AgCdAlTe3 in Cm; PET-OMat-S+D3(BJ) (machine-learned potential); ΔHf: -0.28 eV atom⁻¹
ZrGaAl in P4/nmm; DFT (r2SCAN); 300 K lattice-scattering resistivity in the basal plane: 27.14 micro-ohm cm; phonon resistivity ρph parallel to c at T = 300 K: 24.16 micro-ohm cm; electron-phonon coupling parameter: 0.332; mean free path of electrons at 300 K: 8.200 nm